DFT results

Co substituting for Al at the Σ5 (210)[001] symmetric tilt grain boundary in CsCl-type NiAl, 2.73 solute atoms per nm² by LDA + Landauer transport (remark: the same calculation in r2SCAN missed its lab check on pure metals' clean boundaries; what a magnetic solute adds depends strongly on the functional; the functionals differ on the solute's moment; may not be converged) -> change in specific resistance relative to the clean grain boundary 0.214 fΩ m², resistance-area product 0.988 fΩ m², average reflection probability R 50.3 %, Landauer conductance per unit cross-sectional area 0.5091 ×10¹⁵ S/m²